Simulation summary

GGA-PBEsol run on 2-atom Sn cluster on H-passivated Si(111) with one H per surface Si atom, lowest form found, unreacted with the surface (remark: the same calculation in r2SCAN+rVV10 missed its lab check; rests on an intact structure that is metastable against reacting with the surface; the program warned about an electronic state) finished: binding energy per atom against free atoms (positive if bound) = 1.91 eV